SnReMoS$_6$ [P3m1]; TPSS; net magnetic moment μ 0.08 μB per atom
Ir$_2$CoPt [P4mm], parallel spins; LDA; net magnetic moment μ 0.32 μB per atom
TiMnAs [P$\bar{6}$2m], parallel spins; LDA+SOC; net magnetic moment μ 0.11 μB per atom
Hf$_3$FeRh$_2$ [P4/mmm]; MS-B86bl (remark: doubtful); net magnetic moment μ 0.19 μB per atom